DFT results

Calculations on a neutral Na antisite on the Zn site (Na<sub>Zn</sub>) in rhombohedral HNaSeZn (space group R-3m) (32-atom cell, from the pure elements) with vdW-DF (remark: doubtful: it includes the strain energy of another functional's geometry) yield a defect formation enthalpy ΔH<sub>f</sub> of 1.3 eV. With GGA-PBEsol, we obtain for the (11-20) surface plane of hexagonal CuRu (space group P-6m2) (3.9 Å film) a DOS within ~0.2 eV of E<sub>F</sub> of 1.550 states/eV per atom. Calculations on a substitutional In impurity at the Mg site (In<sub>Mg</sub>) in cubic MgRh<sub>2</sub> (space group Fd-3m) (1 in 8) with LAK yield a DOS within ~0.4 eV of E<sub>F</sub> of 0.847 states/eV per atom. With r2SCAN+SOC, we obtain for the (001) surface plane of monoclinic AgAu<sub>5</sub>Pd<sub>6</sub> (space group P2/m) (20.6 Å film) a DOS within ~0.2 eV of E<sub>F</sub> of 0.613 states/eV per atom.